- AlSb (F-43m), Bi substituting for Al, 1 in 27: HSE (remark: doubtful) energy of substitution 1.82 eV
- Li2AlBS4 (#82), Be at the B position (BeB), 1 in every 8 substituted: SCAN+rVV10 (remark: doubtful: it includes the strain energy of another functional's geometry) energy of substitution 0.33 eV
- epsilon-InSe (P-6m2), Ir substituting for In (site 2 of 2), 1 in 16: r²SCAN (remark: doubtful: it includes the strain energy of another functional's geometry) energy of substitution 2.91 eV
- In3Se4, Pb at the In position (PbIn) (6-fold site) in a sheet, 1 in every 12 substituted: GGA-PBEsol energy of substitution 0.24 eV
- AgC4N3 (#46), Ge at the N position (GeN) (site 1 of 2), 1 in every 12 substituted: rVV10 energy of substitution 2.78 eV
- Sr3CaF8 (I4/mmm), Na substituting for Ca, 1 in 4: GGA-PBEsol energy of substitution 7.05 eV
- Nb3Au2 (#139), Li at the Au position (LiAu), 1 in every 10 substituted: SOGGA (remark: doubtful: it includes the strain energy of another functional's geometry) energy of substitution 0.63 eV
- Cu3AsS4 (#121), Sn at the S position (SnS), 1 in every 16 substituted: optPBE-vdW (remark: doubtful: it includes the strain energy of another functional's geometry) energy of substitution 0.92 eV
- Rb2TiF5 (P4/mmm), Ru substituting for Ti, 1 in 4: GGA-PBEsol energy of substitution 6.36 eV
- Hf2Sn (I4/mcm), Ge substituting for Sn, 1 in 8: PET-OMat-S (machine-learned potential) energy of substitution -0.95 eV
- LaScTiIr2 (#119), Hf at the Sc position (HfSc), 1 in every 5 substituted: AM05 (remark: doubtful: it includes the strain energy of another functional's geometry) energy of substitution -0.14 eV
- Cr2Ti2WC5 (#166), vanadium at the W position, 1 in every 4 substituted: PET-OMat-S (machine-learned potential) energy of substitution -1.33 eV
- Na2NbF6 (P42/mnm), Sn substituting for Nb, 1 in 4: HSE (remark: doubtful: it includes the strain energy of another functional's geometry) energy of substitution 1.85 eV
- Pd3Tl2Se2 (R-3m), Te substituting for Se, 1 in 8: LDA (remark: doubtful: it includes the strain energy of another functional's geometry) energy of substitution 0.27 eV
- MgCd3Se2Te2 (#156), Cl at the Se position (ClSe) (site 1 of 4), 1 in every 12 substituted: GGA-PBEsol (remark: doubtful) energy of substitution 0.48 eV
- Ru3Rh2CoAl6 (#12), Pt at the Ru position (PtRu) (site 1 of 2), 1 in every 6 substituted: GGA-PBEsol energy of substitution -1.14 eV
- Ca3ScCoO6 (#167), Ir at the Co position (IrCo), 1 in every 4 substituted: GGA-PBEsol energy of substitution 1.57 eV
- famatinite Cu3SbS4, P at the Sb position (PSb), 1 in every 4 substituted: r²SCAN energy of substitution -0.17 eV
- K3GeSe3 (C2/m), Ga substituting for Ge, 1 in 4: r²SCAN energy of substitution 0.16 eV
- CsMnAs (P4/nmm), Sb substituting for Mn, 1 in 8: GGA-PBEsol (remark: doubtful: the cell's symmetry or starting geometry may have kept it from a lower structure) energy of substitution 1.28 eV
- Tl4ZrTe4 (#12), I at the Te position (ITe) (next to 4 Tl and 2 Zr), 1 in every 12 substituted: PET-MAD-S 1.6 (machine-learned potential) energy of substitution -0.34 eV
- SC16 GaAs (Pa-3), Br substituting for As, 1 in 16: r²SCAN energy of substitution 0.57 eV
- Ta7Se12 (#12), P at the Se position (PSe) (site 2 of 4), 1 in every 24 substituted: r2SCAN+SOC (remark: doubtful: it includes the strain energy of another functional's geometry) energy of substitution 0.40 eV
- NbIr (#123), Y at the Nb position (YNb), 1 in every 16 substituted: GGA-PBEsol (remark: doubtful) energy of substitution 0.72 eV
- InGa5P4As2 (Cm), Zn substituting for Ga (site 4 of 5), 1 in 15: SevenNet-l3i5 (machine-learned potential) energy of substitution 0.36 eV
- CoNi7 (#187), Fe at the Ni position (FeNi) (site 1 of 3), 1 in every 21 substituted: r²SCAN energy of substitution -0.63 eV
- Mo2Ga2C (P63/mmc), Si substituting for Mo, 1 in 16: GGA-PBEsol (remark: doubtful) energy of substitution 2.49 eV
- purple plague (AuAl2) (Fm-3m), Pt substituting for Al, 1 in 16: LDA (remark: doubtful: it includes the strain energy of another functional's geometry) energy of substitution 0.92 eV
- Cd2GeAs4 (#62), Al at the Ge position (AlGe), 1 in every 4 substituted: PBEsol+D3 (remark: doubtful: it includes the strain energy of another functional's geometry) energy of substitution -0.28 eV
- RbPO3 (#14), Cs at the Rb position (CsRb), 1 in every 8 substituted: HSE energy of substitution 0.03 eV
- In6NPAs4 (#6), Se at the As position (SeAs) (site 2 of 4), 1 in every 8 substituted: HSE energy of substitution -0.37 eV
- Pd5InGe (#123), Au at the Pd position (AuPd) (12-fold site), 1 in every 20 substituted: LDA (remark: doubtful: it includes the strain energy of another functional's geometry) energy of substitution 0.07 eV